Computed values

I41md TaP(001) on Amm2 La4O4Se3(110) / r²SCAN+rVV10 with HSE06 band edges (remark: this method failed a lab check: a barrier's change between two metals on one substrate) / Schottky barrier height for electrons: 0.259 eV / Schottky barrier height for holes: 1.97 eV
K(110)/RbLaO2(10-14) interface / r²SCAN+rVV10 with HSE06 band edges (remark: this method failed a lab check: a barrier's change between two metals on one substrate) / Schottky barrier height for electrons: 1.75 eV / Schottky barrier height for holes: 2.99 eV
Ni(100)/YN(100) interface / r²SCAN+rVV10 with HSE06 band edges (remark: this method failed a lab check: a barrier's change between two metals on one substrate) / Schottky barrier height for electrons: 0.0305 eV / Schottky barrier height for holes: 1.03 eV
TmTl(110)/CdZnTe2(100) [zincblende (110)] interface / r²SCAN+rVV10 with HSE06 band edges (remark: this method failed a lab check: a barrier's change between two metals on one substrate; 4f levels left out) / Schottky barrier height for electrons: 0.322 eV / Schottky barrier height for holes: 1.21 eV
Eu on InAs(001) / r²SCAN with HSE06 band edges (remark: this method failed a lab check: a barrier's change between two contacts on one III–V crystal; this method failed a lab check: a barrier's change between two nitrides or other such compounds on Si or Ge) / Schottky barrier height for electrons: -0.780 eV / Schottky barrier height for holes: 1.03 eV
1L-MoSSe (S side down) supported on Mo(110) / r²SCAN+rVV10 with HSE06 band edges (remark: this method failed a lab check: a barrier's change between two contacts, against spectra) / Schottky barrier height for electrons: 0.667 eV / Schottky barrier height for holes: 1.28 eV
1L-InSe supported on Rh(110) / r²SCAN+rVV10 with HSE06 band edges (remark: the sheet didn't stay whole; this method failed a lab check: a barrier's change between two contacts, against spectra) / Schottky barrier height for electrons: 0.783 eV / Schottky barrier height for holes: 1.63 eV
R-3m As(0001) on C2/m AlNbO4(20-1) / r²SCAN+rVV10 with HSE06 band edges (remark: this method failed a lab check: a barrier's change between two metals on one substrate) / Schottky barrier height for electrons: 2.65 eV / Schottky barrier height for holes: 2.46 eV
interface between Mn5Si3 and Ge(111) / r²SCAN with HSE06 band edges / Schottky barrier height for electrons: 0.521 eV / Schottky barrier height for holes: 0.131 eV
TiN(100)/BaZrN2(001) interface / r²SCAN+rVV10 with HSE06 band edges (remark: this method failed a lab check: a barrier's change between two metals on one substrate) / Schottky barrier height for electrons: -0.526 eV / Schottky barrier height for holes: 2.51 eV
1L-WSSe (S side down) supported on HfN(100) / r²SCAN+rVV10 with HSE06 band edges (remark: this method failed a lab check: a barrier's change between two contacts, against spectra) / Schottky barrier height for electrons: 0.412 eV / Schottky barrier height for holes: 1.52 eV
ScB2(0001)/ScAlN2(010) [wurtzite (10-10)] interface / r²SCAN+rVV10 with HSE06 band edges (remark: this method failed a lab check: a barrier's change between two metals on one substrate) / Schottky barrier height for electrons: 1.87 eV / Schottky barrier height for holes: 2.34 eV